{"compound": "Zn5Se4Te", "space_group": "Imm2", "method": "DFT-LDA", "hole effective mass mh* harmonically averaged over directions [m0]": 0.217}
{"compound": "ScIn3GaN5", "space_group": "R3m, No. 160", "method": "DFT (PBEsol)", "hole effective mass mh* harmonically averaged over directions [m0]": 0.530, "VRH shear modulus G [GPa]": 53.78, "Young's modulus (Voigt–Reuss–Hill average) [GPa]": 143.6, "stiffness matrix element C11 [GPa]": 236.0, "stiffness matrix element C12 [GPa]": 105.7}